Computed values

At the DFT-r2SCAN level, Si: silicon with 1 C, 1 F and 1 H added, and 3 Si removed, in charge state −1, structure 117fd5 shows a relative energy (starting structure = 0) of -2.91 eV.